Calculated properties

DFT-r2SCAN predicts that CsLiPdF6 [P312] has a calculated lowest direct bandgap of 2.83 eV.
DFT-r2SCAN gives Ga2 Mg1 Pd4 Sc1 [P4/mmm, no. 123] an average partial charge on scandium by Bader partitioning of 1.64 e, an average partial charge on magnesium by Bader partitioning of 1.61 e, an average partial charge on palladium by Bader partitioning of -0.94 e and an average partial charge on gallium by Bader partitioning of 0.26 e.
r²SCAN+rVV10 gives Ce1 Ge1 S4 Tl2 [P2/m, no. 10] a formation energy per atom of -0.98 eV atom⁻¹.
r²SCAN+U+rVV10 gives Ag2PbCuBr6 [P1] a V/N of 27.5 Å3/atom.